At the RPBE//rev-vdW-DF2 level, the reaction ZnCl* + H* → Zn* + HCl* on W(110) (remark: this method puts whole depositions too far uphill) shows a reaction energy at infinite separation of the adsorbed species of 1.75 eV.
According to RPBE//rev-vdW-DF2, MoCl₅(ads) → MoCl₄(ads) + Cl(ads) on Si-terminated tetragonal MoSi₂(112) (remark: this method puts whole depositions too far uphill) has a reaction energy at infinite separation of the adsorbed species of -0.71 eV.
According to r2SCAN+rVV10//rev-vdW-DF2, the reaction CH2C(O)CC(CH)O* + O* → CH2C(O)CC(C)O* + OH* on Mo(110) (remark: not checked against measurements) has a reaction energy at infinite separation of the adsorbed species of 0.74 eV.
At the optB88-vdW//rev-vdW-DF2 level, Rh–acac bond cleavage on Rh(211) (Rh(acac)(CO)* → Rh(CO)* + acac*) (acac: acetylacetonate) (remark: this method puts whole depositions too far uphill) shows a reaction energy at infinite separation of the adsorbed species of -0.09 eV.
According to rev-vdW-DF2 on r2SCAN+rVV10 geometries, the reaction Si-C + H2O → Si-OH + H-C of one molecule with one Si-C bond in Si₂₈B₂₄N₅₄C₈H₁₀ model of amorphous SiBCN with 8 at.% hydrogen (for one 1.93 Å Si–C bond selected for low transition-state energy, attacked Si coordinated by 3 N and 1 C, leaving C by 2 B and 2 Si, at 95°, 112° and 129° to the breaking bond) (remark: the same calculation in r2SCAN+rVV10 missed its lab check on reaction energies; the glass is a bond-switching model; this glass's gap and easiest reactions may be those of defects) has a product-state energy with the free molecule plus empty glass as the zero of energy (negative = more stable) of -0.92 eV.
At the RPBE//r2SCAN+rVV10 level, the reaction In (second layer) + Ge (top layer) → In (top layer) + Ge (second layer) (direct exchange between the top two layers; the two bonded atoms swap places directly, with no adatom or vacancy to help) on clean Ge(001)-2×1 (2.56 nm² cell) (remark: not checked against measurements) shows a reaction energy of -0.55 eV and a best-site reaction energy to the product, among the sites sampled of -0.63 eV.
According to HSE06-D3(BJ)//r2SCAN+rVV10, the reaction O-H* + Hf(OtBu)4 → O-Hf(OtBu)3* + tBuOH (Hf(OtBu)4 = tetrakis(tert-butoxo)hafnium) on hydroxylated monoclinic ZrO2(-111), with 4.5 bridging OH per nm² (1.33 nm² cell) (remark: not checked against measurements) has an energy of the adsorbed products relative to the separated reactants of -2.38 eV, a ΔE, separated reactants → separated products of -1.86 eV, an annealed-surface reaction energy, separated reactants to separated products of -2.10 eV and a desorption energy E_des of the gas-phase product of 0.52 eV.
At the RPBE//rev-vdW-DF2 level, the reaction Ni(dmap)2* + H* → Ni(dmap)* + Hdmap* on Ni(111) (Hdmap: 1-dimethylamino-2-propanol, dmap: 1-dimethylamino-2-propoxide) (remark: this method puts whole depositions too far uphill) shows a reaction energy at infinite separation of the adsorbed species of -0.14 eV.